First-principles data

When Ru incorporated on the Al sublattice in ordered AlSb0.75As0.25 in P-43m, No. 215 (alloy with ordered site occupancies) is calculated with r2SCAN+rVV10 (remark: this charge state isn't settled), the d_NN(Ru–As) at q = -1 is 2.44 Å and the off-center distance of the Ru dopant, charge state -1 is 0.26 Å. We ran r2SCAN meta-GGA on Ru on Al's site in Ga7AlAs8 in F-43m (an ordered alloy) (remark: this charge state isn't settled) and found that its d_NN(Ru–As) at q = -1 is 2.36 Å and its off-center distance of the Ru dopant, charge state -1 is 0.15 Å.